r²SCAN predicts that Be4 Mo1 Nb1 in P6<sub>3</sub>mc, no. 186 has an average volume per atom of 11.0 A^3/atom.
r²SCAN predicts that As4 Fe1 Os1 in P2<sub>1</sub>2<sub>1</sub>2, no. 18 has an average volume per atom of 16.1 A^3/atom.